According to PBE0@PBE, the (010) surface of HfZrO4 in Pc (5.2 Å film) has a theoretical energy gap of 6.54 eV.
At the PBEsol level, the (110) face of CuNi2Co in Pmm2 (6.0 Å slab) shows a density of electronic states g(E) within roughly 0.2 eV on either side of the Fermi level of 1.274 states/eV per atom, a spin polarization near EF of -71.90 % and a highest spin magnetic moment among all atomic sites of 1.776 μ_B.